Relaxed structures from a DFT study of interstitial N at the threading edge (a-type) dislocation in GaN (P63mc)

They can include metastable forms and reference structures, such as a clean host or a free molecule. Learned potentials proposed many of the starting structures, and made any amorphous part.

The defect in the dipole's cell (Ga340N341, charge +2, net moment 1 μB), relaxed in r2SCAN:
681
Lattice="27.1075 0 -0.0001 1.6682 27.6389 -0.0003 0 0 10.3674" pbc="T T T"
Ga 19.456 0.172 0
Ga 22.811 0.198 0.009
Ga 26.231 0.374 0.01
Ga 12.669 0.523 -0.001
Ga 2.528 0.551 0.007
Ga 5.921 0.702 0.003
Ga 9.281 0.695 0.001
Ga 21.136 2.893 0
Ga 24.461 2.95 0.001
Ga 0.732 3.103 0.002
Ga 4.149 3.299 0.001
Ga 7.61 3.468 0
Ga 27.404 8.528 -0.001
Ga 22.706 11.15 0
Ga 25.766 11.251 0.001
Ga 21.172 13.904 0
Ga 24.221 13.958 0.004
Ga 27.203 14.202 0
Ga 3.07 14.461 -0.001
Ga 22.687 16.607 0.016
Ga 25.64 16.916 0.003
Ga 1.517 17.179 0.009
Ga 4.555 17.344 0.003
Ga 23.982 19.525 0.028
Ga 26.973 19.886 0.033
Ga 2.935 20.055 0.012
Ga 6.059 20.153 0.004
Ga 9.198 20.168 0
Ga 28.23 22.712 0.015
Ga 4.367 22.845 0.008
Ga 7.613 22.909 0.002
Ga 10.852 22.891 -0.001
Ga 22.804 25.04 0.018
Ga 26.318 25.3 0.022
Ga 2.591 25.458 0.012
Ga 5.941 25.593 0.006
Ga 9.255 25.634 0.002
Ga 12.568 25.566 -0.001
Ga 25.106 22.628 0.087
N 18.036 8.443 1.945
N 21.16 8.383 1.947
N 24.293 8.416 1.947
N 27.402 8.544 1.946
N 14.948 8.586 1.942
N 3.329 8.764 1.936
N 11.931 8.795 1.932
N 6.153 9.167 1.886
N 9.113 9.187 1.882
N 19.643 11.202 1.939
N 22.702 11.177 1.94
N 16.616 11.348 1.938
N 25.749 11.28 1.941
N 1.643 11.494 1.938
N 13.621 11.545 1.934
N 4.578 11.797 1.921
N 10.688 11.823 1.918
N 7.632 11.93 1.914
N 21.179 13.957 1.932
N 24.194 14.013 1.937
N 18.19 14.11 1.934
N 27.18 14.229 1.94
N 15.202 14.306 1.935
N 3.045 14.486 1.937
N 12.225 14.526 1.931
N 6.091 14.638 1.931
N 9.177 14.65 1.929
N 22.663 16.733 1.931
N 19.754 16.869 1.928
N 25.626 16.948 1.938
N 16.773 17.061 1.936
N 1.496 17.2 1.949
N 13.778 17.259 1.938
N 4.543 17.359 1.943
N 7.634 17.42 1.939
N 10.726 17.385 1.937
N 24.038 19.625 1.92
N 18.391 19.789 1.933
N 21.259 19.787 1.869
N 15.401 19.985 1.939
N 12.323 20.113 1.943
N 6.057 20.156 1.949
N 9.198 20.172 1.946
N 20.679 22.118 1.921
N 17.348 22.606 1.946
N 19.456 0.128 1.97
N 22.799 0.145 1.977
N 16.089 0.26 1.966
N 26.214 0.321 1.972
N 2.52 0.511 1.97
N 12.679 0.485 1.964
N 5.92 0.676 1.972
N 9.284 0.67 1.97
N 17.829 2.908 1.962
N 21.133 2.864 1.963
N 24.453 2.914 1.966
N 14.481 3.048 1.962
N 0.726 3.064 1.966
N 4.146 3.261 1.969
N 11.072 3.261 1.966
N 7.611 3.454 1.981
N 19.522 5.622 1.955
N 22.771 5.616 1.957
N 16.264 5.706 1.956
N 26.046 5.691 1.959
N 2.268 5.852 1.962
N 12.958 5.868 1.959
N 5.689 6.125 1.972
N 9.545 6.145 1.97
N 26.971 19.901 1.965
N 2.933 20.066 1.954
N 24.903 22.474 1.974
N 28.203 22.689 1.968
N 4.362 22.831 1.962
N 14.091 22.781 1.952
N 7.612 22.898 1.957
N 10.851 22.881 1.954
N 22.79 24.96 1.993
N 19.37 25.074 1.971
N 26.277 25.217 1.981
N 2.578 25.419 1.972
N 15.933 25.361 1.961
N 12.574 25.542 1.962
N 5.936 25.567 1.967
N 9.256 25.613 1.964
N 21.589 21.104 2.242
Ga 19.472 2.002 2.592
Ga 22.8 2.016 2.596
Ga 16.125 2.124 2.589
Ga 26.178 2.165 2.598
Ga 12.73 2.332 2.592
Ga 2.476 2.351 2.599
Ga 5.906 2.535 2.6
Ga 9.309 2.532 2.597
Ga 21.144 4.716 2.591
Ga 17.872 4.761 2.589
Ga 24.425 4.764 2.592
Ga 0.643 4.901 2.593
Ga 14.569 4.895 2.587
Ga 4.037 5.096 2.598
Ga 11.186 5.103 2.593
Ga 7.606 5.319 2.634
Ga 16.439 7.549 2.589
Ga 19.578 7.465 2.591
Ga 22.738 7.458 2.592
Ga 25.893 7.531 2.593
Ga 1.904 7.675 2.593
Ga 13.346 7.696 2.589
Ga 4.927 7.887 2.592
Ga 10.337 7.906 2.588
Ga 21.166 10.215 2.592
Ga 24.258 10.248 2.593
Ga 18.084 10.278 2.59
Ga 15.048 10.429 2.587
Ga 27.32 10.38 2.592
Ga 3.218 10.601 2.588
Ga 12.053 10.634 2.583
Ga 6.136 10.957 2.584
Ga 9.136 10.973 2.582
Ga 19.642 13.02 2.59
Ga 22.705 12.992 2.592
Ga 25.754 13.105 2.593
Ga 16.63 13.182 2.585
Ga 1.641 13.328 2.59
Ga 13.639 13.384 2.583
Ga 4.609 13.605 2.589
Ga 10.668 13.631 2.585
Ga 7.637 13.725 2.586
Ga 21.171 15.749 2.594
Ga 24.223 15.817 2.593
Ga 18.184 15.93 2.581
Ga 15.204 16.139 2.585
Ga 27.197 16.054 2.598
Ga 3.069 16.307 2.596
Ga 12.212 16.349 2.586
Ga 6.105 16.452 2.591
Ga 9.17 16.465 2.588
Ga 22.664 18.508 2.576
Ga 19.747 18.66 2.58
Ga 25.6 18.751 2.622
Ga 16.815 18.885 2.59
Ga 1.461 19.025 2.609
Ga 13.814 19.089 2.587
Ga 4.523 19.184 2.597
Ga 7.631 19.245 2.591
Ga 10.741 19.211 2.589
Ga 18.817 21.554 2.581
Ga 26.678 21.697 2.643
Ga 15.642 21.803 2.58
Ga 2.782 21.887 2.605
Ga 12.434 21.941 2.586
Ga 6.007 21.985 2.595
Ga 9.224 22.002 2.59
Ga 21.042 24.165 2.591
Ga 24.626 24.304 2.64
Ga 17.554 24.429 2.586
Ga 28.051 24.512 2.613
Ga 14.197 24.616 2.587
Ga 4.297 24.663 2.6
Ga 7.605 24.734 2.594
Ga 10.892 24.718 2.59
Ga 22.794 26.889 2.602
Ga 19.412 26.977 2.585
Ga 26.223 27.066 2.608
Ga 15.994 27.205 2.59
Ga 2.529 27.254 2.602
Ga 5.92 27.411 2.597
Ga 12.608 27.389 2.591
Ga 9.266 27.462 2.594
Ga 7.639 8.448 2.713
Ga 23.571 21.304 2.735
N 21.145 4.727 4.549
N 17.876 4.772 4.547
N 24.424 4.78 4.55
N 14.576 4.913 4.547
N 16.449 7.542 4.534
N 19.581 7.464 4.538
N 22.736 7.459 4.539
N 25.886 7.53 4.537
N 1.886 7.667 4.532
N 13.368 7.682 4.528
N 4.894 7.862 4.521
N 10.376 7.877 4.517
N 7.642 8.152 4.506
N 21.165 10.208 4.533
N 24.261 10.24 4.534
N 18.08 10.265 4.531
N 15.043 10.408 4.528
N 27.328 10.364 4.532
N 3.227 10.583 4.527
N 12.047 10.615 4.523
N 6.153 10.914 4.502
N 9.123 10.932 4.499
N 19.632 13.005 4.526
N 22.71 12.981 4.528
N 25.772 13.084 4.529
N 16.613 13.158 4.526
N 1.656 13.312 4.532
N 13.627 13.366 4.526
N 4.625 13.584 4.521
N 10.655 13.61 4.517
N 7.638 13.706 4.514
N 21.167 15.727 4.517
N 24.247 15.785 4.519
N 18.162 15.895 4.517
N 27.202 16.043 4.539
N 15.201 16.127 4.529
N 3.076 16.293 4.534
N 12.205 16.334 4.527
N 6.109 16.441 4.529
N 9.168 16.453 4.526
N 22.701 18.445 4.478
N 19.761 18.597 4.493
N 16.86 18.886 4.532
N 1.444 19.018 4.549
N 13.832 19.079 4.534
N 4.518 19.179 4.543
N 7.632 19.241 4.538
N 10.747 19.205 4.535
N 18.974 21.585 4.548
N 15.692 21.803 4.546
N 12.453 21.943 4.546
N 9.229 22.008 4.547
N 19.473 2.017 4.557
N 22.803 2.035 4.559
N 16.123 2.151 4.552
N 26.177 2.194 4.558
N 2.475 2.382 4.561
N 12.731 2.359 4.556
N 5.908 2.557 4.569
N 9.309 2.551 4.567
N 0.636 4.924 4.551
N 4.031 5.123 4.56
N 11.194 5.126 4.556
N 7.611 5.329 4.592
N 25.565 18.754 4.553
N 23.429 21.359 4.61
N 26.614 21.718 4.582
N 2.761 21.896 4.562
N 6.002 21.992 4.551
N 21.027 24.182 4.55
N 24.61 24.317 4.588
N 17.572 24.447 4.554
N 28.034 24.534 4.572
N 14.209 24.629 4.552
N 4.291 24.683 4.562
N 7.606 24.75 4.556
N 10.898 24.732 4.553
N 22.796 26.9 4.571
N 19.406 27.017 4.553
N 26.22 27.091 4.569
N 15.998 27.23 4.555
N 2.526 27.284 4.564
N 5.921 27.435 4.562
N 12.611 27.409 4.558
N 9.268 27.481 4.56
Ga 19.458 0.175 5.189
Ga 22.818 0.195 5.191
Ga 16.066 0.321 5.183
Ga 26.226 0.365 5.194
Ga 2.526 0.55 5.191
Ga 12.667 0.525 5.184
Ga 5.921 0.702 5.187
Ga 9.28 0.695 5.185
Ga 17.825 2.939 5.181
Ga 21.137 2.893 5.183
Ga 24.462 2.949 5.185
Ga 0.731 3.101 5.185
Ga 14.472 3.086 5.179
Ga 4.149 3.298 5.184
Ga 11.066 3.299 5.18
Ga 7.61 3.468 5.184
Ga 19.523 5.632 5.178
Ga 22.773 5.628 5.18
Ga 16.265 5.717 5.175
Ga 26.047 5.706 5.179
Ga 2.265 5.867 5.174
Ga 12.959 5.881 5.169
Ga 5.691 6.153 5.17
Ga 9.537 6.176 5.166
Ga 18.035 8.43 5.179
Ga 21.16 8.374 5.181
Ga 24.295 8.407 5.182
Ga 27.403 8.529 5.182
Ga 14.949 8.567 5.178
Ga 3.324 8.743 5.18
Ga 11.938 8.771 5.175
Ga 6.188 9.11 5.157
Ga 9.084 9.13 5.154
Ga 19.635 11.175 5.181
Ga 22.707 11.152 5.184
Ga 16.601 11.316 5.178
Ga 25.765 11.253 5.183
Ga 1.659 11.469 5.181
Ga 13.608 11.518 5.175
Ga 4.603 11.767 5.174
Ga 10.667 11.793 5.171
Ga 7.633 11.904 5.17
Ga 21.176 13.908 5.185
Ga 24.22 13.966 5.186
Ga 18.162 14.056 5.18
Ga 27.203 14.202 5.187
Ga 15.18 14.276 5.178
Ga 3.069 14.461 5.183
Ga 12.204 14.501 5.177
Ga 6.102 14.62 5.179
Ga 9.169 14.632 5.177
Ga 22.702 16.634 5.167
Ga 19.705 16.747 5.186
Ga 25.645 16.927 5.204
Ga 16.753 17.033 5.184
Ga 1.515 17.178 5.193
Ga 13.759 17.236 5.181
Ga 4.554 17.345 5.187
Ga 7.635 17.409 5.182
Ga 10.716 17.37 5.181
Ga 18.424 19.772 5.199
Ga 26.967 19.894 5.206
Ga 15.407 19.968 5.186
Ga 2.932 20.059 5.197
Ga 12.323 20.104 5.183
Ga 6.058 20.154 5.189
Ga 9.198 20.169 5.184
Ga 17.35 22.63 5.192
Ga 28.192 22.703 5.212
Ga 4.361 22.845 5.193
Ga 14.094 22.793 5.183
Ga 7.612 22.909 5.187
Ga 10.852 22.891 5.184
Ga 22.842 25.043 5.21
Ga 19.309 25.2 5.188
Ga 26.289 25.259 5.214
Ga 15.913 25.402 5.186
Ga 2.584 25.453 5.198
Ga 5.939 25.592 5.19
Ga 9.254 25.634 5.186
Ga 12.566 25.566 5.184
Ga 21.28 19.25 5.316
Ga 24.018 19.652 5.251
Ga 20.583 22.476 5.271
Ga 24.847 22.479 5.296
N 16.082 0.276 7.149
N 12.678 0.485 7.148
N 17.827 2.912 7.145
N 21.134 2.87 7.147
N 24.456 2.92 7.149
N 0.728 3.067 7.149
N 14.477 3.053 7.145
N 11.071 3.261 7.15
N 19.521 5.622 7.139
N 22.772 5.617 7.14
N 16.262 5.707 7.139
N 26.048 5.692 7.142
N 2.27 5.853 7.146
N 12.956 5.87 7.142
N 18.034 8.44 7.128
N 21.16 8.38 7.13
N 24.294 8.414 7.131
N 27.405 8.542 7.129
N 14.946 8.585 7.126
N 3.329 8.765 7.12
N 11.93 8.796 7.115
N 6.153 9.168 7.07
N 9.113 9.187 7.066
N 19.64 11.191 7.121
N 22.703 11.168 7.123
N 16.612 11.342 7.122
N 25.754 11.271 7.124
N 1.642 11.497 7.123
N 13.62 11.546 7.118
N 4.578 11.798 7.105
N 10.688 11.824 7.101
N 7.631 11.931 7.097
N 21.174 13.927 7.114
N 24.206 13.983 7.117
N 18.18 14.092 7.119
N 27.176 14.239 7.128
N 15.201 14.307 7.12
N 3.044 14.489 7.12
N 12.224 14.528 7.115
N 6.09 14.639 7.114
N 9.177 14.651 7.112
N 22.681 16.624 7.082
N 19.729 16.811 7.111
N 25.605 16.976 7.141
N 16.775 17.065 7.123
N 1.492 17.207 7.132
N 13.777 17.261 7.121
N 4.541 17.36 7.127
N 7.633 17.42 7.123
N 10.726 17.386 7.121
N 21.293 19.498 7.138
N 18.429 19.798 7.12
N 26.951 19.915 7.142
N 15.412 19.986 7.124
N 2.923 20.064 7.139
N 12.327 20.112 7.127
N 6.054 20.156 7.134
N 9.199 20.172 7.13
N 17.397 22.598 7.14
N 4.357 22.828 7.148
N 14.107 22.778 7.138
N 7.611 22.897 7.142
N 10.856 22.88 7.139
N 15.936 25.36 7.146
N 12.576 25.54 7.146
N 9.256 25.612 7.148
N 19.457 0.142 7.157
N 22.804 0.162 7.159
N 26.218 0.329 7.156
N 2.521 0.512 7.154
N 5.92 0.676 7.156
N 9.284 0.669 7.154
N 4.147 3.261 7.153
N 7.611 3.454 7.165
N 5.689 6.125 7.156
N 9.544 6.145 7.153
N 23.925 19.687 7.176
N 20.819 22.327 7.156
N 24.864 22.472 7.206
N 28.187 22.683 7.165
N 22.799 25.008 7.177
N 19.356 25.129 7.151
N 26.28 25.235 7.175
N 2.577 25.419 7.157
N 5.935 25.566 7.151
Ga 22.423 21.079 7.718
Ga 19.473 2.009 7.776
Ga 22.802 2.023 7.778
Ga 16.121 2.132 7.774
Ga 26.18 2.169 7.78
Ga 12.729 2.333 7.776
Ga 2.477 2.351 7.782
Ga 5.907 2.535 7.784
Ga 9.309 2.532 7.781
Ga 21.144 4.719 7.774
Ga 17.871 4.763 7.772
Ga 24.427 4.766 7.776
Ga 0.644 4.902 7.777
Ga 14.567 4.897 7.771
Ga 4.037 5.096 7.781
Ga 11.186 5.103 7.776
Ga 7.607 5.32 7.817
Ga 16.438 7.548 7.773
Ga 19.578 7.465 7.774
Ga 22.738 7.458 7.775
Ga 25.895 7.53 7.776
Ga 1.906 7.675 7.777
Ga 13.344 7.696 7.773
Ga 4.927 7.888 7.776
Ga 10.337 7.906 7.772
Ga 21.165 10.21 7.775
Ga 24.26 10.244 7.776
Ga 18.081 10.273 7.774
Ga 15.045 10.426 7.771
Ga 27.324 10.376 7.776
Ga 3.217 10.603 7.771
Ga 12.052 10.635 7.766
Ga 6.136 10.958 7.768
Ga 9.136 10.973 7.765
Ga 19.635 13.006 7.774
Ga 22.707 12.981 7.776
Ga 25.763 13.092 7.777
Ga 16.622 13.174 7.771
Ga 1.639 13.335 7.773
Ga 13.638 13.385 7.767
Ga 4.608 13.607 7.773
Ga 10.667 13.632 7.769
Ga 7.636 13.726 7.77
Ga 21.164 15.716 7.774
Ga 24.24 15.779 7.778
Ga 18.171 15.908 7.774
Ga 15.205 16.144 7.769
Ga 27.186 16.075 7.777
Ga 3.063 16.312 7.778
Ga 12.212 16.35 7.771
Ga 6.103 16.453 7.774
Ga 9.17 16.466 7.772
Ga 22.714 18.359 7.772
Ga 19.753 18.608 7.787
Ga 25.532 18.83 7.78
Ga 16.839 18.899 7.773
Ga 1.433 19.038 7.784
Ga 13.823 19.091 7.772
Ga 4.516 19.185 7.779
Ga 7.63 19.245 7.775
Ga 10.743 19.212 7.772
Ga 18.948 21.571 7.763
Ga 26.561 21.729 7.755
Ga 15.673 21.802 7.768
Ga 2.762 21.889 7.777
Ga 12.443 21.94 7.77
Ga 6.004 21.985 7.776
Ga 9.225 22.002 7.773
Ga 21.049 24.21 7.77
Ga 24.618 24.248 7.781
Ga 17.568 24.434 7.772
Ga 28.038 24.51 7.78
Ga 14.202 24.614 7.772
Ga 4.294 24.661 7.78
Ga 7.605 24.734 7.777
Ga 10.894 24.717 7.774
Ga 22.805 26.9 7.781
Ga 19.406 27 7.776
Ga 26.222 27.07 7.78
Ga 15.995 27.206 7.774
Ga 2.527 27.254 7.783
Ga 5.92 27.41 7.78
Ga 12.609 27.388 7.775
Ga 9.266 27.461 7.778
Ga 7.638 8.449 7.897
N 19.473 2.016 9.742
N 22.802 2.037 9.744
N 16.123 2.148 9.738
N 26.177 2.198 9.742
N 2.476 2.383 9.745
N 12.731 2.358 9.74
N 21.145 4.728 9.733
N 17.875 4.771 9.732
N 24.423 4.781 9.734
N 0.637 4.925 9.735
N 14.576 4.912 9.732
N 4.032 5.123 9.744
N 11.194 5.126 9.74
N 16.449 7.542 9.718
N 19.581 7.464 9.722
N 22.736 7.459 9.723
N 25.886 7.53 9.721
N 1.887 7.667 9.716
N 13.368 7.682 9.712
N 4.894 7.863 9.704
N 10.376 7.877 9.7
N 7.642 8.152 9.689
N 21.164 10.207 9.717
N 24.262 10.239 9.718
N 18.079 10.264 9.715
N 15.044 10.409 9.713
N 27.329 10.363 9.716
N 3.227 10.584 9.71
N 12.048 10.615 9.707
N 6.153 10.915 9.685
N 9.124 10.932 9.682
N 19.629 13.001 9.711
N 22.709 12.978 9.713
N 25.774 13.08 9.715
N 16.617 13.162 9.712
N 1.656 13.314 9.715
N 13.628 13.366 9.71
N 4.625 13.584 9.705
N 10.656 13.61 9.701
N 7.639 13.706 9.698
N 21.163 15.714 9.702
N 24.243 15.771 9.711
N 18.179 15.907 9.712
N 27.202 16.05 9.718
N 15.205 16.128 9.712
N 3.076 16.294 9.718
N 12.207 16.334 9.711
N 6.109 16.44 9.712
N 9.168 16.453 9.71
N 22.69 18.358 9.692
N 19.784 18.613 9.709
N 25.568 18.782 9.719
N 16.864 18.887 9.714
N 1.439 19.021 9.732
N 13.834 19.079 9.718
N 4.518 19.178 9.725
N 7.632 19.24 9.721
N 10.747 19.205 9.719
N 22.26 21.157 9.675
N 18.967 21.591 9.723
N 15.694 21.806 9.73
N 2.766 21.891 9.741
N 12.454 21.944 9.729
N 6.003 21.991 9.734
N 9.229 22.007 9.73
N 17.578 24.45 9.739
N 14.211 24.629 9.737
N 4.291 24.682 9.745
N 7.606 24.75 9.739
N 10.899 24.732 9.737
N 19.405 27.009 9.747
N 26.218 27.106 9.749
N 15.998 27.23 9.739
N 2.525 27.286 9.747
N 5.921 27.435 9.746
N 12.611 27.409 9.741
N 9.268 27.481 9.744
N 5.908 2.557 9.753
N 9.309 2.551 9.751
N 7.611 5.329 9.776
N 26.616 21.706 9.751
N 21.023 24.205 9.759
N 24.594 24.312 9.77
N 28.035 24.535 9.754
N 22.802 26.899 9.758
Ga 21.329 19.545 10.224
Ga 20.784 22.337 10.219
Ga 9.538 6.176 10.35
Ga 6.188 9.111 10.341
Ga 9.085 9.13 10.338
Ga 17.377 22.622 10.348
Ga 16.07 0.314 10.366
Ga 17.825 2.937 10.364
Ga 14.473 3.084 10.363
Ga 11.067 3.298 10.363
Ga 19.523 5.632 10.362
Ga 22.773 5.628 10.364
Ga 16.265 5.716 10.359
Ga 26.047 5.706 10.363
Ga 2.265 5.868 10.358
Ga 12.96 5.881 10.353
Ga 5.692 6.153 10.354
Ga 18.034 8.43 10.363
Ga 21.16 8.374 10.365
Ga 24.295 8.406 10.366
Ga 14.95 8.568 10.362
Ga 3.325 8.743 10.364
Ga 11.938 8.771 10.359
Ga 19.634 11.173 10.366
Ga 16.602 11.319 10.362
Ga 1.659 11.47 10.364
Ga 13.609 11.519 10.359
Ga 4.603 11.767 10.358
Ga 10.668 11.793 10.354
Ga 7.634 11.904 10.354
Ga 18.168 14.067 10.363
Ga 15.182 14.278 10.36
Ga 12.205 14.501 10.361
Ga 6.102 14.62 10.362
Ga 9.17 14.632 10.36
Ga 19.732 16.789 10.363
Ga 16.759 17.036 10.362
Ga 13.762 17.236 10.364
Ga 7.635 17.409 10.366
Ga 10.717 17.37 10.364
Ga 18.432 19.783 10.361
Ga 15.411 19.97 10.365
Ga 12.325 20.104 10.366
Ga 14.098 22.792 10.362
Ga 19.336 25.168 10.364
Ga 15.921 25.398 10.366
